First-principles data

* Mg2RhAl3 (space group R-3m): r²SCAN electrical resistivity at 300 K 13.5 μΩ cm
* D03 Fe<sub>3</sub>Ge: GGA-PBEsol computed band gap E<sub>g</sub> 0.00 eV
* Cs4OBrI (space group I4mm): GGA-PBEsol (remark: without LO-TO splitting) maximum zone-center phonon frequency (no LO-TO splitting) 206 cm-1
* Ni2InSb (space group P-6m2): BLYP formation energy per atom -0.15 eV/atom